Calculated properties

According to MACE-MPA-0 (machine-learned potential), PtFe15 in Pm-3m, No. 221 ([001] axis strained uniaxially by -0.5%) has an atomic volume of 12.2 A^3/atom.
According to hybrid DFT (HSE06), ordered Cd0.25Hg0.25Zn0.5Te in Pm, No. 6 has a heat of formation of -0.52 eV/atom.